{"formula": "cubic NbW", "sg": "Fd-3m", "case": "uniaxial strain ∥ [001]: -3%", "xc": "WC", "DOS within ~0.2 eV of E_F [states/eV per atom]": 0.634, "mean Fermi speed [10⁵ m/s]": 7.462}
{"formula": "Cu2HgSiSe2Te2", "sg": "Fmm2", "xc": "DFT (PBEsol)", "DOS within ~0.2 eV of E_F [states/eV per atom]": 0.070, "shear modulus (VRH average) [GPa]": 22.96, "VRH Young's modulus [GPa]": 61.22, "Poisson's ratio from the Hill-averaged bulk and shear moduli": 0.333, "speed of sound (longitudinal, polycrystalline) [km/s]": 3.764, "transverse acoustic velocity v_T in polycrystalline form [km/s]": 1.883}
{"formula": "hexagonal ZrPd2Sn", "sg": "P63/mmc", "xc": "r²SCAN+rVV10", "DOS within ~0.2 eV of E_F [states/eV per atom]": 0.595}
{"formula": "orthorhombic Mo4W3Al", "sg": "Pmmm", "case": "constrained to the Ta4W3Al lattice", "xc": "r²SCAN+SOC", "DOS within ~0.2 eV of E_F [states/eV per atom]": 0.783}
{"formula": "tetragonal MgLaPdSi2", "sg": "I-4m2", "xc": "mBEEF", "DOS within ~0.2 eV of E_F [states/eV per atom]": 0.250}
{"formula": "orthorhombic TaVGa2", "sg": "Amm2", "case": "(001) plane strained biaxially by +1.6%, remaining dimensions unchanged", "xc": "r²SCAN+SOC", "DOS within ~0.2 eV of E_F [states/eV per atom]": 0.325, "mean Fermi speed [10⁵ m/s]": 3.246, "strain-induced change in total energy [meV atom⁻¹]": 8.994, "avg. in-plane stress (+ = tension) [GPa]": 5.678}
{"formula": "Hf3TiIn", "sg": "Imm2", "case": "+2% uniaxial strain along [100]", "xc": "TPSS", "DOS within ~0.2 eV of E_F [states/eV per atom]": 1.070}
{"formula": "orthorhombic Zr7Cr", "sg": "Cmmm", "case": "constrained to the Ta7Cr lattice", "xc": "r2SCAN meta-GGA", "DOS within ~0.2 eV of E_F [states/eV per atom]": 1.136}